Crystal  Space group  Case  Functional  Strain energy [meV/atom]  Longitudinal stress in uniaxial tension (+) or compression (−) [GPa]
MgZnS2  I-42d  uniaxially strained by +2% along [110]  PBEsol  1.619  1.239
B2 NiMn  -  uniaxially strained by +4.5% along [111]  MEAM (force field)  15.06  8.840